Relaxed structures from a DFT study of chd adsorbed on Ir(111) precovered with 1.9 (MeCp) per nm²

They can include metastable forms and reference structures, such as a clean host or a free molecule. Learned potentials proposed many of the starting structures, and made any amorphous part.

A slab (C24H29Ir150), relaxed in rev-vdW-DF2 with the first 100 atoms held:
203
Lattice="13.643 0 0 -6.8215 11.8152 0 0 0 27.5" pbc="T T F"
Ir 1.364 0.788 6
Ir 4.093 0.788 6
Ir 6.821 0.788 6
Ir 9.55 0.788 6
Ir 12.279 0.788 6
Ir 0 3.151 6
Ir 2.729 3.151 6
Ir 5.457 3.151 6
Ir 8.186 3.151 6
Ir 10.914 3.151 6
Ir -1.364 5.514 6
Ir 1.364 5.514 6
Ir 4.093 5.514 6
Ir 6.822 5.514 6
Ir 9.55 5.514 6
Ir -2.729 7.877 6
Ir 0 7.877 6
Ir 2.729 7.877 6
Ir 5.457 7.877 6
Ir 8.186 7.877 6
Ir -4.093 10.24 6
Ir -1.364 10.24 6
Ir 1.364 10.24 6
Ir 4.093 10.24 6
Ir 6.822 10.24 6
Ir 0 0 8.228
Ir 2.729 0 8.228
Ir 5.457 0 8.228
Ir 8.186 0 8.228
Ir 10.914 0 8.228
Ir -1.364 2.363 8.228
Ir 1.364 2.363 8.228
Ir 4.093 2.363 8.228
Ir 6.822 2.363 8.228
Ir 9.55 2.363 8.228
Ir -2.729 4.726 8.228
Ir 0 4.726 8.228
Ir 2.729 4.726 8.228
Ir 5.457 4.726 8.228
Ir 8.186 4.726 8.228
Ir -4.093 7.089 8.228
Ir -1.364 7.089 8.228
Ir 1.364 7.089 8.228
Ir 4.093 7.089 8.228
Ir 6.821 7.089 8.228
Ir -5.457 9.452 8.228
Ir -2.729 9.452 8.228
Ir 0 9.452 8.228
Ir 2.729 9.452 8.228
Ir 5.457 9.452 8.228
Ir 0 1.575 10.456
Ir 2.729 1.575 10.456
Ir 5.457 1.575 10.456
Ir 8.186 1.575 10.456
Ir 10.914 1.575 10.456
Ir -1.364 3.938 10.456
Ir 1.364 3.938 10.456
Ir 4.093 3.938 10.456
Ir 6.822 3.938 10.456
Ir 9.55 3.938 10.456
Ir -2.729 6.301 10.456
Ir 0 6.301 10.456
Ir 2.729 6.301 10.456
Ir 5.457 6.301 10.456
Ir 8.186 6.301 10.456
Ir -4.093 8.665 10.456
Ir -1.364 8.665 10.456
Ir 1.364 8.665 10.456
Ir 4.093 8.665 10.456
Ir 6.821 8.665 10.456
Ir -5.457 11.027 10.456
Ir -2.729 11.027 10.456
Ir 0 11.027 10.456
Ir 2.729 11.027 10.456
Ir 5.457 11.027 10.456
Ir 1.364 0.788 12.684
Ir 4.093 0.788 12.684
Ir 6.821 0.788 12.684
Ir 9.55 0.788 12.684
Ir 12.279 0.788 12.684
Ir 0 3.151 12.684
Ir 2.729 3.151 12.684
Ir 5.457 3.151 12.684
Ir 8.186 3.151 12.684
Ir 10.914 3.151 12.684
Ir -1.364 5.514 12.684
Ir 1.364 5.514 12.684
Ir 4.093 5.514 12.684
Ir 6.822 5.514 12.684
Ir 9.55 5.514 12.684
Ir -2.729 7.877 12.684
Ir 0 7.877 12.684
Ir 2.729 7.877 12.684
Ir 5.457 7.877 12.684
Ir 8.186 7.877 12.684
Ir -4.093 10.24 12.684
Ir -1.364 10.24 12.684
Ir 1.364 10.24 12.684
Ir 4.093 10.24 12.684
Ir 6.822 10.24 12.684
Ir 2.729 0.003 14.909
Ir -1.366 2.366 14.923
Ir 1.373 2.366 14.929
Ir 4.074 2.352 14.906
Ir 6.819 2.369 14.901
Ir 9.56 2.357 14.891
Ir -2.705 4.712 14.903
Ir -0.002 4.725 14.906
Ir 2.727 4.72 14.896
Ir 5.47 4.743 14.934
Ir 8.179 4.726 14.899
Ir -1.352 7.075 14.908
Ir 1.35 7.084 14.901
Ir 4.104 7.087 14.919
Ir 6.823 7.08 14.9
Ir 9.543 7.084 14.903
Ir -5.461 9.459 14.898
Ir -2.731 9.466 14.908
Ir -0.002 9.452 14.875
Ir 2.729 9.471 14.899
Ir 5.457 9.473 14.903
Ir -1.385 11.811 14.907
Ir 1.374 11.806 14.908
Ir 4.095 11.813 14.906
Ir 6.816 11.809 14.924
Ir 0 1.574 17.027
Ir 5.482 1.594 17.046
Ir 8.154 1.585 17.04
Ir 9.558 3.926 17.044
Ir -2.763 6.31 17.038
Ir 2.724 6.325 17.04
Ir -4.093 8.624 17.049
Ir 4.078 8.657 17.035
Ir 10.892 1.585 17.129
Ir 4.089 3.935 17.064
Ir 1.384 3.957 17.132
Ir -1.354 8.677 17.057
Ir 1.336 8.677 17.061
Ir 6.829 8.677 17.053
Ir -5.462 11.003 17.125
Ir -0.005 11.006 17.056
Ir 6.848 3.915 17.19
Ir 8.19 6.283 17.161
Ir 2.738 1.582 17.289
Ir -1.38 3.946 17.286
Ir 5.402 6.332 17.283
Ir -0.009 6.352 17.31
Ir -2.698 10.995 17.305
Ir 2.672 11.015 17.308
Ir 5.449 11.008 17.289
C 10.887 1.036 19.181
C 0.901 4.235 19.184
C 7.286 4.382 19.233
C 7.593 5.859 19.184
C -4.988 11.267 19.179
C 9.694 0.143 19.279
C 12.061 0.109 19.265
C 2.046 0.933 19.263
C 3.456 1.213 19.326
C -0.484 3.669 19.263
H 4.231 4.171 19.27
C -1.443 4.741 19.321
C 0.707 5.714 19.283
C 6.384 6.697 19.262
C 4.774 10.563 19.323
C -3.617 10.684 19.278
C -0.696 6.039 19.369
C 5.069 6.159 19.432
C 3.277 10.577 19.37
C -2.626 11.727 19.371
H 8.2 3.816 19.482
H 6.544 7.766 19.461
H 13.01 0.429 19.694
H 8.746 0.507 19.683
H 1.293 1.595 19.691
H -0.673 2.682 19.687
H 1.486 6.36 19.694
H 4.292 6.876 19.714
H -3.457 9.679 19.675
H 6.223 0.512 19.837
H 10.889 1.926 19.826
H 3.875 2.102 19.799
H 1.669 3.795 19.833
H -2.432 4.654 19.778
H 8.43 6.207 19.814
H 2.752 8.526 19.834
H 5.334 9.751 19.794
H -5.759 10.822 19.823
H -2.263 7.449 19.86
C 4.871 4.763 19.981
H -0.611 8.084 20.058
H 1.445 9.701 20.098
H -0.931 10.594 20.075
H 6.028 2.939 20.249
C 6.187 4.029 20.233
C -1.24 7.189 20.173
C 2.531 9.549 20.177
C -1.358 11.603 20.171
H 4.275 4.822 20.912
H 6.554 4.313 21.241
H -1.262 6.91 21.243
H 2.822 9.632 21.241
H -1.576 11.793 21.239

A slab (C24H29Ir150), relaxed in rev-vdW-DF2 with the first 100 atoms held:
203
Lattice="13.643 0 0 -6.8215 11.8152 0 0 0 27.5" pbc="T T F"
Ir 1.364 0.788 6
Ir 4.093 0.788 6
Ir 6.821 0.788 6
Ir 9.55 0.788 6
Ir 12.279 0.788 6
Ir 0 3.151 6
Ir 2.729 3.151 6
Ir 5.457 3.151 6
Ir 8.186 3.151 6
Ir 10.914 3.151 6
Ir -1.364 5.514 6
Ir 1.364 5.514 6
Ir 4.093 5.514 6
Ir 6.822 5.514 6
Ir 9.55 5.514 6
Ir -2.729 7.877 6
Ir 0 7.877 6
Ir 2.729 7.877 6
Ir 5.457 7.877 6
Ir 8.186 7.877 6
Ir -4.093 10.24 6
Ir -1.364 10.24 6
Ir 1.364 10.24 6
Ir 4.093 10.24 6
Ir 6.822 10.24 6
Ir 0 0 8.228
Ir 2.729 0 8.228
Ir 5.457 0 8.228
Ir 8.186 0 8.228
Ir 10.914 0 8.228
Ir -1.364 2.363 8.228
Ir 1.364 2.363 8.228
Ir 4.093 2.363 8.228
Ir 6.822 2.363 8.228
Ir 9.55 2.363 8.228
Ir -2.729 4.726 8.228
Ir 0 4.726 8.228
Ir 2.729 4.726 8.228
Ir 5.457 4.726 8.228
Ir 8.186 4.726 8.228
Ir -4.093 7.089 8.228
Ir -1.364 7.089 8.228
Ir 1.364 7.089 8.228
Ir 4.093 7.089 8.228
Ir 6.821 7.089 8.228
Ir -5.457 9.452 8.228
Ir -2.729 9.452 8.228
Ir 0 9.452 8.228
Ir 2.729 9.452 8.228
Ir 5.457 9.452 8.228
Ir 0 1.575 10.456
Ir 2.729 1.575 10.456
Ir 5.457 1.575 10.456
Ir 8.186 1.575 10.456
Ir 10.914 1.575 10.456
Ir -1.364 3.938 10.456
Ir 1.364 3.938 10.456
Ir 4.093 3.938 10.456
Ir 6.822 3.938 10.456
Ir 9.55 3.938 10.456
Ir -2.729 6.301 10.456
Ir 0 6.301 10.456
Ir 2.729 6.301 10.456
Ir 5.457 6.301 10.456
Ir 8.186 6.301 10.456
Ir -4.093 8.665 10.456
Ir -1.364 8.665 10.456
Ir 1.364 8.665 10.456
Ir 4.093 8.665 10.456
Ir 6.821 8.665 10.456
Ir -5.457 11.027 10.456
Ir -2.729 11.027 10.456
Ir 0 11.027 10.456
Ir 2.729 11.027 10.456
Ir 5.457 11.027 10.456
Ir 1.364 0.788 12.684
Ir 4.093 0.788 12.684
Ir 6.821 0.788 12.684
Ir 9.55 0.788 12.684
Ir 12.279 0.788 12.684
Ir 0 3.151 12.684
Ir 2.729 3.151 12.684
Ir 5.457 3.151 12.684
Ir 8.186 3.151 12.684
Ir 10.914 3.151 12.684
Ir -1.364 5.514 12.684
Ir 1.364 5.514 12.684
Ir 4.093 5.514 12.684
Ir 6.822 5.514 12.684
Ir 9.55 5.514 12.684
Ir -2.729 7.877 12.684
Ir 0 7.877 12.684
Ir 2.729 7.877 12.684
Ir 5.457 7.877 12.684
Ir 8.186 7.877 12.684
Ir -4.093 10.24 12.684
Ir -1.364 10.24 12.684
Ir 1.364 10.24 12.684
Ir 4.093 10.24 12.684
Ir 6.822 10.24 12.684
Ir 0.003 0.008 14.892
Ir 2.741 0.013 14.908
Ir 10.922 0.018 14.907
Ir 1.37 2.364 14.907
Ir 4.082 2.356 14.903
Ir 6.829 2.361 14.893
Ir 9.554 2.364 14.908
Ir 12.269 2.353 14.921
Ir 0.015 4.722 14.922
Ir 2.711 4.718 14.913
Ir 5.454 4.731 14.9
Ir 8.202 4.721 14.905
Ir 10.904 4.706 14.903
Ir -4.09 7.088 14.872
Ir -1.361 7.095 14.895
Ir 1.368 7.104 14.893
Ir 4.104 7.095 14.91
Ir 6.806 7.104 14.91
Ir -2.704 9.442 14.914
Ir 2.728 9.441 14.933
Ir 5.452 9.443 14.912
Ir 8.165 9.446 14.919
Ir -0.004 9.454 14.918
Ir -1.349 11.807 14.894
Ir 1.362 11.813 14.908
Ir -1.359 3.971 17.034
Ir 4.127 3.958 17.046
Ir 6.792 3.956 17.04
Ir -2.749 6.311 17.049
Ir 8.21 6.31 17.047
Ir -5.429 11.01 17.044
Ir 2.747 11.038 17.026
Ir 0.014 1.55 17.123
Ir 5.471 1.568 17.055
Ir 8.156 1.587 17.131
Ir 0.001 6.289 17.055
Ir 2.7 6.302 17.054
Ir -4.103 8.652 17.055
Ir -2.713 11.031 17.052
Ir 5.472 11.063 17.051
Ir 5.464 6.289 17.153
Ir 1.347 8.688 17.155
Ir 0.008 11.046 17.182
Ir 2.771 1.566 17.27
Ir 10.926 1.579 17.306
Ir 1.361 3.965 17.322
Ir 9.542 3.985 17.294
Ir -1.423 8.633 17.294
Ir 4.06 8.686 17.251
Ir 6.858 8.693 17.306
C 0.544 1.742 19.175
C 8.598 1.89 19.178
C 5.466 6.926 19.193
C 4.254 7.797 19.25
C 0.769 9.098 19.182
C 0.458 10.576 19.22
C 1.944 1.223 19.253
C 9.976 1.316 19.277
C 2.862 2.329 19.31
C 10.934 2.385 19.33
C 0.682 3.227 19.285
C 8.796 3.369 19.266
C 6.632 7.868 19.324
C -0.441 8.259 19.267
C 4.649 9.178 19.284
C 6.136 9.22 19.308
H -2.598 10.794 19.299
C 2.071 3.6 19.371
C 10.199 3.687 19.365
C -1.754 8.803 19.439
H -0.287 7.189 19.467
H 1.375 11.128 19.471
H 3.303 7.433 19.639
H 2.162 0.231 19.653
H 10.157 0.33 19.708
H 3.864 2.275 19.741
H -0.107 3.845 19.718
H 8.011 4.018 19.663
H 8.241 6.492 19.717
H -2.534 8.085 19.712
H 4.047 9.971 19.732
H -0.188 1.235 19.818
H 7.814 1.457 19.811
H 11.896 2.298 19.83
H -1.881 5.114 19.837
H 5.485 6.045 19.849
H 1.593 8.768 19.838
H 6.676 10.054 19.764
H 3.574 5.046 19.922
H 8.648 8.197 20.032
C -1.95 10.198 19.993
H 1.893 5.614 20.117
H 10.119 5.721 20.097
C 7.846 7.448 20.099
H 6.01 0.213 20.224
C 2.559 4.744 20.214
C 10.753 4.829 20.174
C -0.635 10.94 20.226
H -2.528 10.133 20.934
H 10.811 4.533 21.239
H 7.572 7.305 21.162
H -0.253 10.675 21.234
H 2.581 4.436 21.276

A slab (C24H29Ir150), relaxed in rev-vdW-DF2 with the first 100 atoms held:
203
Lattice="13.643 0 0 -6.8215 11.8152 0 0 0 27.5" pbc="T T F"
Ir 1.364 0.788 6
Ir 4.093 0.788 6
Ir 6.821 0.788 6
Ir 9.55 0.788 6
Ir 12.279 0.788 6
Ir 0 3.151 6
Ir 2.729 3.151 6
Ir 5.457 3.151 6
Ir 8.186 3.151 6
Ir 10.914 3.151 6
Ir -1.364 5.514 6
Ir 1.364 5.514 6
Ir 4.093 5.514 6
Ir 6.822 5.514 6
Ir 9.55 5.514 6
Ir -2.729 7.877 6
Ir 0 7.877 6
Ir 2.729 7.877 6
Ir 5.457 7.877 6
Ir 8.186 7.877 6
Ir -4.093 10.24 6
Ir -1.364 10.24 6
Ir 1.364 10.24 6
Ir 4.093 10.24 6
Ir 6.822 10.24 6
Ir 0 0 8.228
Ir 2.729 0 8.228
Ir 5.457 0 8.228
Ir 8.186 0 8.228
Ir 10.914 0 8.228
Ir -1.364 2.363 8.228
Ir 1.364 2.363 8.228
Ir 4.093 2.363 8.228
Ir 6.822 2.363 8.228
Ir 9.55 2.363 8.228
Ir -2.729 4.726 8.228
Ir 0 4.726 8.228
Ir 2.729 4.726 8.228
Ir 5.457 4.726 8.228
Ir 8.186 4.726 8.228
Ir -4.093 7.089 8.228
Ir -1.364 7.089 8.228
Ir 1.364 7.089 8.228
Ir 4.093 7.089 8.228
Ir 6.821 7.089 8.228
Ir -5.457 9.452 8.228
Ir -2.729 9.452 8.228
Ir 0 9.452 8.228
Ir 2.729 9.452 8.228
Ir 5.457 9.452 8.228
Ir 0 1.575 10.456
Ir 2.729 1.575 10.456
Ir 5.457 1.575 10.456
Ir 8.186 1.575 10.456
Ir 10.914 1.575 10.456
Ir -1.364 3.938 10.456
Ir 1.364 3.938 10.456
Ir 4.093 3.938 10.456
Ir 6.822 3.938 10.456
Ir 9.55 3.938 10.456
Ir -2.729 6.301 10.456
Ir 0 6.301 10.456
Ir 2.729 6.301 10.456
Ir 5.457 6.301 10.456
Ir 8.186 6.301 10.456
Ir -4.093 8.665 10.456
Ir -1.364 8.665 10.456
Ir 1.364 8.665 10.456
Ir 4.093 8.665 10.456
Ir 6.821 8.665 10.456
Ir -5.457 11.027 10.456
Ir -2.729 11.027 10.456
Ir 0 11.027 10.456
Ir 2.729 11.027 10.456
Ir 5.457 11.027 10.456
Ir 1.364 0.788 12.684
Ir 4.093 0.788 12.684
Ir 6.821 0.788 12.684
Ir 9.55 0.788 12.684
Ir 12.279 0.788 12.684
Ir 0 3.151 12.684
Ir 2.729 3.151 12.684
Ir 5.457 3.151 12.684
Ir 8.186 3.151 12.684
Ir 10.914 3.151 12.684
Ir -1.364 5.514 12.684
Ir 1.364 5.514 12.684
Ir 4.093 5.514 12.684
Ir 6.822 5.514 12.684
Ir 9.55 5.514 12.684
Ir -2.729 7.877 12.684
Ir 0 7.877 12.684
Ir 2.729 7.877 12.684
Ir 5.457 7.877 12.684
Ir 8.186 7.877 12.684
Ir -4.093 10.24 12.684
Ir -1.364 10.24 12.684
Ir 1.364 10.24 12.684
Ir 4.093 10.24 12.684
Ir 6.822 10.24 12.684
Ir 0.003 0.013 14.908
Ir 2.716 0.01 14.897
Ir 8.183 0.003 14.91
Ir 10.909 0.002 14.895
Ir 1.364 2.349 14.916
Ir 4.077 2.348 14.928
Ir -1.345 2.361 14.944
Ir 6.833 2.356 14.901
Ir 9.537 2.359 14.92
Ir -2.716 4.725 14.902
Ir -0.007 4.73 14.9
Ir 2.73 4.734 14.895
Ir 5.459 4.744 14.907
Ir 8.188 4.726 14.876
Ir -4.083 7.08 14.906
Ir -1.368 7.066 14.928
Ir 1.368 7.086 14.914
Ir 4.09 7.095 14.909
Ir 6.799 7.085 14.894
Ir 5.437 9.448 14.9
Ir -2.719 9.454 14.88
Ir 0.007 9.46 14.907
Ir 2.738 9.458 14.931
Ir 8.176 9.452 14.885
Ir -1.346 11.812 14.902
Ir 5.453 1.598 17.043
Ir 4.11 3.924 17.045
Ir 1.383 3.956 17.039
Ir 8.172 6.295 17.045
Ir -4.112 8.691 17.041
Ir 1.333 8.654 17.038
Ir 6.844 8.68 17.03
Ir -2.723 10.996 17.045
Ir 10.924 1.588 17.053
Ir 6.836 3.959 17.067
Ir 9.517 3.959 17.055
Ir 2.719 6.288 17.14
Ir -1.373 8.684 17.058
Ir -5.463 10.996 17.107
Ir 5.431 11.032 17.052
Ir -1.377 3.976 17.15
Ir 0.01 6.29 17.177
Ir 2.741 11.056 17.155
Ir -0.026 1.599 17.297
Ir 2.772 1.582 17.293
Ir 8.196 1.621 17.325
Ir 5.489 6.289 17.306
Ir -2.796 6.357 17.286
Ir 4.096 8.685 17.267
Ir -0.025 11.02 17.274
C 2.556 0.551 19.25
C -1.371 4.724 19.177
C -0.207 5.685 19.223
C 3.227 6.59 19.184
C 2.204 11.329 19.201
C -5.473 11.498 19.161
C 0.193 0.625 19.265
C 8.816 1 19.34
C 7.399 1.27 19.33
C 0.683 1.974 19.328
C -2.676 5.405 19.264
C 4.611 6.031 19.287
C 3.415 8.073 19.252
C 4.819 8.381 19.309
H -1.434 8.495 19.268
C 0.83 10.735 19.262
C -0.152 11.788 19.303
C 2.179 1.936 19.361
C -2.803 6.819 19.426
C 5.581 7.093 19.363
H 10.092 4.778 19.473
H 0.714 5.131 19.471
H 3.5 0.166 19.643
H 12.875 0.309 19.676
H 10.822 1.745 19.701
H 4.799 5.043 19.709
H -3.8 7.185 19.689
H 2.641 8.719 19.664
H 0.648 9.739 19.673
H 6.96 2.162 19.785
H 0.153 2.785 19.824
H -1.312 3.842 19.837
H 2.464 6.161 19.846
H 7.573 7.781 19.85
H 5.231 9.289 19.756
H -5.493 10.589 19.775
H -1.139 11.678 19.753
H 2.705 3.958 19.908
H 2.969 10.896 19.863
H 7.335 6.024 20.033
C -1.661 7.647 19.97
C 9.804 1.815 20.126
H 4.022 2.775 20.098
H 9.518 2.875 20.147
C 2.937 2.925 20.201
C -0.401 6.823 20.223
C 6.855 7.006 20.159
H 0.489 7.474 20.24
H -1.995 8.142 20.901
H 9.838 1.438 21.166
H -0.478 6.367 21.233
H 6.627 7.152 21.232
H 2.661 2.799 21.264
